First-principles data

Crystal & Symmetry & Method & Shear modulus (Hill average) [GPa] & Young's modulus (Hill average) [GPa] & Highest zone-centre vibration of the computed cell [cm⁻¹] & Energy of mixing from BaSr4O5 and BaCa4O5 in the C2/m structure [meV/atom] & Poisson's ratio (Hill average) & Longitudinal speed of sound in a polycrystal [km/s] \\
\hline
BaSr2Ca2O5 & C2/m & rigid-ion Morse (force field) & 44.75 & 113.7 & 492.2 & 13.97 & 0.270 & 5.422 \\